DFT results

Crystal & Case & Theory & Remark & Result \\
\hline
a-In-Ga-Zn-O (In:Ga:Zn = 3:2:1) containing an O_i defect & at a site where it rests at charge 0 as a peroxide ion, with O bonded to In at 2.11 Å, In at 2.34 Å, In at 2.56 Å, and O bonded to In at 2.17 Å, In at 2.26 Å, In at 2.31 Å, Fermi level at the conduction band minimum, against ½O2 & hybrid DFT (HSE06) & a learned potential made the glass; not checked against measurements, and a related check on crystals missed; one site in one model; includes a lasting rearrangement of the glass & charged-state formation energy (q = -2) -0.83 eV \\
Ta(HCl)(NH)Cl4 adsorbed on the N termination of epsilon-TaN(10-11) & - & r²SCAN+rVV10//rev-vdW-DF2 & the same calculation in rev-vdW-DF2 missed its lab check & E_f (vs. Ta(s), HCl(g), NH3(g), H2(g)) -7.64 eV \\
Al(Me-amd)Cl adsorbed on Al-terminated RuAl(100) & Me-amd: N,N'-dimethylacetamidinate & optB88-vdW//rev-vdW-DF2 & the same calculation in rev-vdW-DF2 missed its lab check & formation energy relative to Al(s), CH4(g), NH3(g), HCl(g) and H2(g) 0.40 eV \\
nitrogen-on-oxygen substitutional defect in amorphous indium-gallium-zinc oxide (In:Ga:Zn molar ratio of 5:1:6) & E_F = E_CBM, chemical potentials from ½N2 and ½O2, O site with In–O bonds of 2.03 and 2.09 Å and Zn–O bonds of 2.05 and 2.44 Å before substitution & HSE06 (relaxed in HSE06) & a learned potential made the glass; not checked against measurements, and a related check on crystals missed; one site in one model & charged-state formation energy (q = +1) 5.03 eV; charged-state formation energy (q = 0) 4.87 eV; charged-state formation energy (q = -1) 4.36 eV \\
cyclo-CH2CH2CH2CH2CH2CH adsorbed on Ru(10-11) & - & RPBE//rev-vdW-DF2 & the same calculation in rev-vdW-DF2 missed its lab check & ΔE_form (ref. CH4(g) and H2(g)) 5.80 eV \\
SiH2I adsorbed on Co/Si-terminated CoSi2(110) & - & r²SCAN+rVV10//rev-vdW-DF2 & the same calculation in rev-vdW-DF2 missed its lab check & ΔE_f (vs. SiH4(g), HI(g), H2(g)) -2.13 eV \\
an O vacancy near the interface of amorphous SiO2 on amorphous InGaZnO4 (model 2) & 4.4 Å into the amorphous InGaZnO4 from interface 2, at a site bonded to 1 Ga + 1 In + 1 Zn, Fermi level at the VBM of amorphous InGaZnO4, against O2 molecules & hybrid DFT (HSE06) & one site in one model; not checked against measurements & ΔH_f (q = 0) 3.41 eV \\
V_O in amorphous In-Ga-Zn-O (In:Ga:Zn = 1:1:2 at. ratio) & averaged over sites, Fermi level at E_C, chemical potential from ½O2 & DFT (r2SCAN) & a learned potential made the glass; not checked against measurements & charged-state formation energy (q = +2) 3.35 eV \\